crystal; space group; case; theory; remark; result
a-HfO2 with a surface OH coverage of 6.7 per nm²; -; reaction O-H* + Ru(cymene)(chd) → O-Ru(cymene)(chd·H)* (Ru(cymene)(chd) = (1,3-cyclohexadiene)(p-cymene)ruthenium), cell footprint 1.19 nm², gas pressure set to 10 Pa; transition-state theory on r2SCAN+rVV10; "this method missed its lab check on sticking probabilities; a lower path may exist; one patch of a glass that a learned potential made"; "Arrhenius activation energy at 250 °C, relative to the adsorbed state 1.01 eV; log10 of the prefactor of the reaction from the adsorbed state in s⁻¹ at 250 °C 11.9; log10(k/s⁻¹) from the adsorbed state at 250 °C 2.2; lg(k_rev/s⁻¹), T = 250 °C 7.5; log10 of the forward rate per site in s⁻¹ at 250 °C, ignoring the reverse reaction 0.6"
surface reaction HI(ads) → H(ads) + I(ads) on tetragonal MoSi2(112) (Si-terminated, O precoverage 14.5 nm⁻²); -; surface cell area 1.24 nm²; r2SCAN+rVV10//rev-vdW-DF2; "the same calculation in rev-vdW-DF2 missed its lab check on clean surfaces' barriers; the layer has a lower arrangement that the search missed; the surface itself rearranges; may include a further rebuilding of the surface; the clean surface's value is doubtful"; TS energy shift, covered minus clean surface, gas-referenced -0.31 eV
amorphous InGaZnO4 of low density (4.75 g/cm³); -; "In atom (with a share of the trapped electrons; neighbours O at 2.10, 2.14, 2.33 and 2.48 Å; nearest metal Zn at 2.66 Å; 2.98 Å from the defect) at interstitial H (charge -1; as a hydroxyl; nearest metals Zn at 2.5 Å, In at 2.6 Å, Zn at 2.6 Å, In at 3.0 Å and Zn at 3.0 Å)"; r²SCAN; "a learned potential made the glass; it may ionize in a larger cell; metals trap two of the electrons, and in HSE06 such forms are almost never as stable as charge +1"; ns(defect) − ns(no defect) within the same atom's sphere 0.21
an isolated pair of neutral Mg and Pt atoms; -; lowest electronic state found, head-on collision, by centre-of-mass energy; scalar-relativistic MP2; "not checked against measurements; lacks spin-orbit coupling, which matters here"; "r_min(E = 1 eV) 1.761 angstrom; r_min(E = 3 eV) 1.675 angstrom; r_min(E = 10 eV) 1.503 angstrom; r_min(E = 30 eV) 1.288 angstrom; r_min(E = 100 eV) 1.024 angstrom"
non-crystalline In–Ga–Zn oxide with [In]:[Ga]:[Zn] = 1:2:1; -; "O atom (bonded to 2 Ga and 1 Zn; 3.21 Å from the defect) at interstitial H (charge -1; as H on metal; nearest metals Zn at 1.6 Å, In at 1.9 Å, Ga at 2.8 Å, In at 2.9 Å and In at 2.9 Å)"; LAK on r2SCAN geometries; "such values missed their lab check; a learned potential made the glass; usually not the lowest form at this charge"; nuclear quadrupole coupling constant C_Q of ¹⁷O 4.89 MHz
bare tetragonal W2N(001), of the β-Mo2N type; -; reaction RuO4 → RuO3* + O*, 1.46 nm² cell, gas at 10 Pa; transition-state theory on optB88-vdW//r2SCAN+rVV10; "r2SCAN+rVV10 missed its lab check on sticking probabilities; a higher saddle may lie on the way; a structure isn't fully relaxed; its electronic state is in doubt; other bonds change too; the product is barely a minimum; the saddle may be that of another motion; the slab has a lower form"; lg(k_rev/s⁻¹), T = 250 °C 12.4
B3 aluminum arsenide; -; Sn_Al defect, q = +1, n_def = 1 × 10²⁰ cm⁻³, no scattering by free carriers; HSE06 (partly with r2SCAN force constants) + T-matrix and Boltzmann transport; "the same calculation in r2SCAN missed its lab check on dopants that give free carriers; the defect's scattering is probably a little low"; "lattice contribution to thermal conductivity at 300 K including boundary scattering with Lb = 20 nm 7.49 W/(m·K); lattice contribution to thermal conductivity at 300 K including boundary scattering with Lb = 100 nm 16.0 W/(m·K); lattice contribution to thermal conductivity at 300 K including boundary scattering with Lb = 1000 nm 27.6 W/(m·K)"
polar Pca2₁ HfO2 with cation-site fractions of 3.12% La and 3.12% Nb; -; stress-free, one Hf30LaNbO64 SQS, most favourable unconstrained ferroelectric reversal path identified in a cell of 32 f.u.; r2SCAN+rVV10; -; "transition-state volume per cation 33.21 Å3; calculated band gap Eg (at the transition state) 3.5 eV"
dissociation of adsorbed Al(C2H5)(CH3O) into adsorbed Al(C2H5) and CH3O on the Al-terminated Al3Ta(110) surface; -; -; harmonic transition-state theory on rev-vdW-DF2; "this method missed its lab check on barriers; the saddle has no imaginary mode on a rigid slab"; "log10 of the forward rate constant in s⁻¹ at 200 °C 6.2; log10 of the forward rate constant in s⁻¹ at 300 °C 7.3; log10 of the forward rate constant in s⁻¹ at 400 °C 8.0; log₁₀(k_−1/s⁻¹), reverse step, per site with θ = 1 for each reacting adsorbate, T = 300 °C 12.5"
polar Pca2₁ ZrO2 with cation-site fractions of 6.25% Gd and 6.25% Nb; -; fully relaxed Zr28Gd2Nb2O64 supercell, one special quasi-random structure; r2SCAN+rVV10; -; "mean Born charge of gadolinium 4.09 e; mean Born charge of zirconium 5.40 e; mean Born charge of niobium 6.27 e; mean Born charge of oxygen -2.68 e"
single gas-phase pair of neutral Br and Pb atoms; -; energetically lowest electronic state obtained; scalar-relativistic r2SCAN; -; "ε_HOMO(R = 0.8 Å) -2.50 eV; ε_HOMO(R = 0.9 Å) -2.38 eV; ε_HOMO(R = 1 Å) -2.41 eV; ε_HOMO(R = 1.1 Å) -2.51 eV; ε_HOMO(R = 1.2 Å) -2.63 eV; ε_HOMO(R = 1.3 Å) -2.73 eV"
NO adsorbed on Si-terminated NbSi2(10-12); -; -; rev-vdW-DF2; "this method missed its lab check on binding energies; the surface itself rearranges; some starts fell apart, so it may be short-lived"; "Gibbs free energy change on adsorption (harmonic) at 200 °C and 10 Pa -1.60 eV; Gibbs free energy change on adsorption (harmonic) at 300 °C and 10 Pa -1.34 eV; Gibbs free energy change on adsorption (harmonic) at 400 °C and 10 Pa -1.09 eV"
electron-impact dissociative attachment of ClF3 gas forming ClF2 and F⁻; -; -; CCSD(T)//ωB97X-D3(BJ); not checked against measurements; thermodynamic threshold (T = 0 K) -1.39 eV
system of two uncharged Ni atoms in free space; -; lowest electronic state found, unrestricted calculation; scalar-relativistic r2SCAN; -; "mean-square total spin ⟨S²⟩ at a distance of 0.25 Å 6.01; mean-square total spin ⟨S²⟩ at a distance of 0.3 Å 1.01; mean-square total spin ⟨S²⟩ at a distance of 0.35 Å 0.31; mean-square total spin ⟨S²⟩ at a distance of 0.4 Å 2.01; mean-square total spin ⟨S²⟩ at a distance of 0.45 Å 0.00; mean-square total spin ⟨S²⟩ at a distance of 0.5 Å 2.01"
gas-phase dissociative electron attachment e⁻ + IrCp(py) → Ir(py)⁻ (as loosely held pieces) + Cp; -; py: pyridine; r2SCAN-D4//ωB97X-D3(BJ); "not checked against measurements; a ground state's spin is unsure"; thermodynamic threshold (T = 0 K) 4.48 eV
Si(CH3)(OH)2–OH in aqueous solution; -; prior to attack on the bond marked by the dash; ωB97M-V/SMD//B3LYP-D4; -; "Si-O WBO (bond to leaving group) 0.75; IAO charge on the central Si atom 1.86 e; IAO partial charge of the leaving oxygen atom -0.92 e; ε_HOMO -11.130 eV; LUMO energy (may be a diffuse state) 0.699 eV"
ligand-exchange reaction CpNi(allyl) + AlH3 → CpNiH + AlH2(CH2CHCH2) in the gas phase; -; -; r2SCAN-D4//ωB97X-D3(BJ); "not checked against measurements; spin-contaminated"; singlet TS enthalpy at 298 K with respect to the isolated reactants (step 1 of 2) -8.9 kJ mol⁻¹
non-crystalline In–Ga–Zn oxide with [In]:[Ga]:[Zn] = 2:1:2; -; O atom (bonded to 2 In and 2 Zn at 1.94 to 2.20 Å), quenched sample no. 3, free of defects; HSE06 on r2SCAN geometries; "such values missed their lab check; a learned potential made the glass"; nuclear quadrupole coupling constant C_Q of ¹⁷O -0.77 MHz
α-cristobalite SiO2(101) surface with 4.9 single silanol groups per nm²; -; "O atom (in C4H10AlO4; bonded to O and Al) of the adsorbed product of the step O-AlMe(OiPr)* + O3 → O-Al(OiPr)(OOOMe)* (earlier: AlMe2(OiPr) monomer binds at O-H and loses Me as CH4), adsorbed at a surface density of 0.61 × 10¹⁴ per cm²"; PBEsol ΔSCF on r2SCAN+rVV10 geometries; "not checked against measurements; the product may have lower forms; less sure, as electrons probably drifted into a level that the hole pulls down"; ΔEB(O 1s) relative to O-bound O in O3 gas -3.25 eV
RuAl; Pm-3m; Fe on Ru's site at the antiphase boundary on (112), with a shift of 1/2[11-1], after sliding sideways from the ideal structure; r²SCAN; -; "Bader charge of Fe at the site nearest the fault plane -0.05 e; dNN(Fe), site closest to fault plane 2.466 angstrom; Bader charge on Fe in the bulk-like region far from the fault -0.15 e; dNN(Fe) far from the fault 2.657 angstrom; relaxation volume Ω_rel in the bulk-like region distant from the fault 0.4 Å3"
wurtzite GaN with Mg on 4.17% of the cation sites and Ti on 4.17% of the cation sites; -; stress-free, one quasi-random Ga44Mg2Ti2N48 cell, uniform polarization reversal through the layered hexagonal structure; r2SCAN+rVV10; -; "average anion displacement during polarization switching, measured against the cations 1.268 angstrom; path-averaged dynamical charge of the anion -2.98 e"
a-Si3N4 with mixed NH2/NH termination (restructured, HCl uptake of 5.2 molecules nm⁻²); -; 1.16 nm² surface cell; r2SCAN+rVV10; "a rebuilt layer, which a real surface needn't reach; one patch of a glass that a learned potential made"; "Q_Bader (mean, before modification) of surface Si that ends up bonded to 1 added Cl 3.20 e; mean net atomic charge (Bader) after modification, surface Si with 1 added Cl neighbors 3.17 e; mean Si–N back-bond length before modification, for back bonds that stay intact, surface Si bonded to 1 of the added Cl 1.720 angstrom; avg. Si-N back bond length, modified surface, intact bonds, surface Si with 1 added Cl 1.715 angstrom"
tin-doped ZrO2, monoclinic P21/c polymorph, 25% cation-site doping; -; fully relaxed Zr24Sn8O64 supercell, one special quasi-random structure; r²SCAN; -; "average low-frequency dielectric constant at constant strain 20.2; lowest principal static dielectric constant at constant strain 15.7; intermediate principal low-frequency dielectric constant at constant strain, ionic plus electronic 20.3; maximum principal static dielectric constant, strain-clamped 24.5"
B4 zinc(II) oxide; -; P_O defect, q = -1, w/o free-carrier scattering, directional avg.; HSE06 (partly with r2SCAN force constants) + T-matrix and Boltzmann transport; "the same calculation in r2SCAN missed its lab check on dopants that give free carriers; the defect's scattering is probably a little low; the change in the bonds probably reaches beyond the atoms calculated"; "defect concentration at which κ_latt(300 K) is 10% below its defect-free value 1.8e+19 cm⁻³; defect concentration at which κ_latt(300 K) is 50% below its defect-free value 3.2e+20 cm⁻³"
clean molybdenum (110) surface; -; "diethylzinc adsorbed on a full inhibitor layer of (dimethylamino)trimethylsilane (bound by SiMe3(NMe2) → SiC5H14N* + ½ H2; 2.0 per nm²), less one molecule per cell,, cell footprint 1.54 nm², gas pressure set to 10 Pa"; transition-state theory on optB88-vdW//r2SCAN+rVV10; "not checked against measurements; with estimated vibrations"; log10 of the equilibrium fractional coverage by the intact molecule at 250 °C, ignoring reactions 0.0
gaseous MoO2; -; at 10 Pa with 100 Pa N2 as the bath gas; unimolecular rate theory on r2SCAN-D4//PBE0-D3(BJ); the same calculation in ωB97M-V missed its lab check on main-group rates; "log10 of the upper-bound overall first-order rate of one-step unimolecular decomposition in s⁻¹ at 100 °C -79.3; log10 of the upper-bound overall first-order rate of one-step unimolecular decomposition in s⁻¹ at 200 °C -60.5; log10 of the upper-bound overall first-order rate of one-step unimolecular decomposition in s⁻¹ at 300 °C -48.2; log10 of the upper-bound overall first-order rate of one-step unimolecular decomposition in s⁻¹ at 400 °C -39.7"
TiSi2; Fddd; H trapped at a vacancy of Si, H next to 1 Si and 2 Ti; PBEsol on rescaled r2SCAN geometries; not checked against measurements; "binding energy Eb between the vacancy and the H interstitial (zero-point vibrations omitted, positive if binding is favourable) 0.73 eV; zero-point-corrected vacancy binding energy E_bind of interstitial H (ZPE from r2SCAN, positive when binding is favorable) 0.77 eV"
NiSi; Pnma; randomly placed interstitial C atoms, 3.1 per 100 lattice sites, begun on the site that a DFT search chose, atoms at rest, averaged over directions; r2SCAN + Kubo-Greenwood on PBEsol geometries; "not checked against measurements; the interstitials may not be on their most stable site; another site could change it twofold or more"; "residual resistivity ρ0 73.2 μΩ·cm; concentration-normalised residual resistivity of the defects 23 μΩ cm per % of sites"
a single W adatom on Ru(0001) with Co in a quarter of its top layer; -; -; PBEsol; "not checked against measurements; the added element's arrangement is assumed"; adatom migration barrier for hopping in the most favourable direction 0.720 eV
polarite (Pd2PbBi); -; crystal structure from r2SCAN, cell edges b, a, c in order of increasing length; r2SCAN with spin–orbit coupling + Boltzmann transport with a constant mean free path; the same calculation in r2SCAN missed its lab check; "295 K Hall concentration (unsigned, from the mean Hall coefficient) 4.17 ×10²² cm⁻³; Hall mobility at 295 K divided by the mean free path in nm 0.649 cm2/V·s"
CoSi2; Fm-3m; fluorite-type structure, under a constant hydrostatic tension of 2 GPa, in tension along [111], other stresses relaxed, stress and strain counted from the hydrostatic state; r²SCAN; the structure may change to another form before the highest stress; "lowest vibrational frequency of a small supercell strained 17.5% in tension (rigid translations removed, imaginary shown as negative) 2.57 THz; lowest vibrational frequency of a small supercell strained 22.5% in tension (rigid translations removed, imaginary shown as negative) 1.13 THz"
pristine p(2×2)-reconstructed Si(100) with buckled dimers; -; "surface Si atom (bonded to 3 Si; 0.7 Å below the surface's top heavy atom; one of 4 alike)"; HSE06 ΔSCF on r2SCAN+rVV10 geometries; less sure, as electrons probably drifted into a level that the hole pulls down; "vacuum-referenced Si 2p3/2 core-level binding energy calibrated against one experimental peak 104.65 eV; XPS chemical shift of Si 2p3/2 from the substrate component 0.36 eV"